Crystal & System & Method & Remark & Result \\
\hline
F on O's site in a stack of amorphous HfO2 between TiN(001) electrodes with 5.2 more O per nm² & 9.5 Å from the electrode's outer plane at interface 1, in the amorphous HfO2, at a site bonded to 4 Hf, 8.6×10¹³ per cm² & r2SCAN & one site in one model & charge state at the electrode's Fermi level 1 e; number of Bader electrons that the electrode gains from the defect 0.34; Bader charge of the F atom -0.82 e; length of the F atom's shortest bond, to Hf 2.2 Å \\
N on O's site in a stack of monoclinic ZrO2(010) between TiN(001) electrodes with 5.5 more O per nm² & 7.3 Å from the electrode's outer plane at interface 1, in the monoclinic ZrO2, at a site bonded to 3 Zr, 9.2×10¹³ per cm² & r2SCAN & one site in one model & charge state at the electrode's Fermi level -1 e; number of Bader electrons that the electrode gains from the defect -0.35; Bader charge of the N atom -1.61 e; length of the N atom's shortest bond, to Zr 1.99 Å \\